First-principles data

| Crystal | Space group | Case | Theory | Remark | VBM depth below vacuum [eV] |
|---|---|---|---|---|---|
| monoclinic Hf2PS2Cl | Pm | nanosheet, layer count 2 | rev-vdW-DF2 | doubtful | 5.58 |
| Al2GaB3N3P3 | P31m | (10-10) surface, 4.8 Å film | PBE | - | 5.41 |
| orthorhombic GeTe | Ibam | nanosheet, layer count 2 | LDA | - | 4.90 |
| orthorhombic Ga2AlN3 | Immm | (010) facet, 4.2 Å thick | PBEsol | - | 4.65 |
| rhombohedral Ga4P2AsSb | R3m | (11-20) facet, 10.2 Å thick | PBE | - | 4.84 |
| CdHgZn3S5 | R3m | (11-20) surface, 5.9 Å film | rev-vdW-DF2 | - | 5.89 |
| Mn2HgS3 | Imm2 | (100) surface, 6.1 Å film | revPBE | - | 4.27 |
| Cd4ZnTe5 | R3m | (11-20) surface, 6.8 Å film | PBEsol | - | 5.26 |
| hexagonal CuH | P6_3mc | (10-10) facet, 9.8 Å thick | PBE+D3 | - | 4.30 |
| β-Ge3N4 | - | (0001) facet, 6.2 Å thick | PBEsol | - | 6.27 |
| ordered CrI2.5Cl0.5 | - | nanosheet | r2SCAN | doubtful | 6.39 |
| NaSbSeTe | R3m | (11-20) surface, 8.4 Å film | HSE06@PBE | - | 4.74 |
| trigonal InGaAl2P4 | P3m1 | (11-20) facet, 7.8 Å thick | SCAN | - | 5.87 |
| ZnGeN2 | P21/c | (010) surface, 9.6 Å film | LDA | - | 6.16 |
| rhombohedral In2Ga2AlSb5 | R3m | (11-20) facet, 4.5 Å thick | BLYP | - | 4.46 |
| antifluorite Li2Te | Fm-3m | (311) surface, 11.8 Å film | PBEsol | - | 4.58 |
| 2H-WSSe | - | nanosheet, layer count 2 | rSCAN | doubtful | 4.51 |
| HfZrSeS5 | - | nanosheet | SCAN | doubtful | 6.04 |
| Hf4P2Se3SCl2 | - | nanosheet | r2SCAN+rVV10 | doubtful | 5.50 |
| Lu2Si2O7 | C2/m | (110) surface, 5.3 Å film | PBEsol | - | 6.40 |
| TlVO3 | Pbcm | (010) surface, 11.0 Å film | PBEsol | - | 6.86 |
| Ti2N2ClBr | - | nanosheet | PBE | doubtful | 6.20 |
| hexagonal SnSSe | P6_3mc | nanosheet, 1-layer | PBE+D3(BJ) | doubtful | 6.30 |
| alpha-cristobalite-like CO2 | - | (100) facet, 6.1 Å thick | PBE | - | 9.41 |